SrCaF4 (P4/mmm); optB88-vdW (remark: doubtful: it includes the strain energy of another functional's geometry); energy of mixing from CaF2 and SrF2 in the Fm-3m structure: 17.35 meV/atom